{"formula": "Si2H6 adsorbed on Mo(321) precovered with 5.4 I per nm²", "case": "1.11 nm² cell", "xc": "rev-vdW-DF2", "remark": "this method missed its lab check on clean surfaces; the layer rearranges into a higher form than its reference, and a lower one may exist; an adsorbed state may be short-lived; it may split as it lands", "adsorption energy, with more negative values meaning stronger binding [eV]": -1.08, "adsorption energy relative to that on the clean surface (positive = destabilized) [eV]": 1.68}
{"formula": "hydroxylated m-HfO2(001) (7.6 μ-OH per nm²)", "case": "band of the bend of OH bonded to two Hf (mixed with the bend of OH bonded to three Hf; the 4th highest in wavenumber of 4 such; one mode per cell) at the reacting site after the step O-H* + HfCl4 → O-HfCl3* + HCl, 1.1 nm² per periodic cell", "xc": "r²SCAN+rVV10", "remark": "such values missed their lab check in r2SCAN+rVV10; the product may have lower forms; less sure, as it couples to atoms that were held", "wave number (harmonic) [1/cm]": 616}
{"formula": "an As dangling bond (backed by three Ga) with O in place of the As near the interface of HfO2 on GaAs(110)", "case": "1.1 Å into the GaAs from interface 2, the lower (110) face of GaAs against HfO2", "xc": "TASK", "remark": "one site in one model; shallow levels aren't counted; the defect moves or rebonds away from this site; includes a wider rearrangement of the stack", "stable charge state q at E_F = E_V (GaAs) [e]": 0.00, "equilibrium charge state with E_F at the conduction band edge of GaAs [e]": -2}
{"formula": "oxidative addition reaction CoH(PF3)3 + CH4 → CoH2(CH3)(PF3)3 in the gas phase", "xc": "transition-state theory with Eckart tunneling on r²SCAN-D4//ωB97X-D3(BJ)", "remark": "the same calculation in ωB97M-V missed its lab check on rates; may be far slower at low pressure", "log10 of the high-pressure-limit rate constant (cm³ molecule⁻¹ s⁻¹) at 100 °C": -16.5, "log10 of the high-pressure-limit rate constant (cm³ molecule⁻¹ s⁻¹) at 200 °C": -15.8, "log10 of the high-pressure-limit rate constant (cm³ molecule⁻¹ s⁻¹) at 300 °C": -15.3, "log10 of the high-pressure-limit rate constant (cm³ molecule⁻¹ s⁻¹) at 400 °C": -15.0}